Simulation summary

1. Si hopping along Si⁰-Si²⁺-O at a Si(110)/SiO2 interface, model D (entry 25: Si-Si 2.35 Å, Si-O-Si 134°): HSE06 (VASP, on a learned potential's structure, mesh: 2) defect formation energy relative to the atom in c-Si 2.69 eV
2. O hopping along Si³⁺-O-Si³⁺ at a Si(111)/SiO2 interface, model E (across 12: Si-O-Si 128°): HSE06 defect formation energy relative to the atom in c-Si 4.20 eV, hop reaction energy (EFS − EIS) 0.000 eV, energy barrier for the hop 1.10 eV